First-principles data

the trigonal tin monocarbide (11-20) surface (P3m1) (3.5 Å film) was studied in LDA (remark: doubtful: it includes the strain energy of another functional's geometry), where its surface energy equals 1.0 J/m². Within r²SCAN, the (11-20) surface of In3Ga2P2As3 (R3m) (4.1 Å film) is found to have an electron affinity of 3.6 eV. A gallium atom occupying a silicon lattice site (site 5 of 6) in rhombohedral C7 Si6 Sn1 (R3m) (16.7% Ga) was studied in GGA-PBEsol, where its lattice constant a equals 3.157 Å, its lattice constant c equals 55.35 Å, its mean distance from the doped site to its 4 nearest neighbours equals 1.991 Å and its change in volume per atom equals 2.474 %. monoclinic ordered In0.5Al0.25Ga0.25P0.75As0.25 (Pm) was studied in GGA-PBE, where its energy of formation equals -0.3 eV per atom.